Computed values

* Li2FeCl4 (lithium iron(II) chloride) (space group Cmmm, orthorhombic): PET-OMat-S (machine-learned potential) atomic volume 19.5 Å^3/atom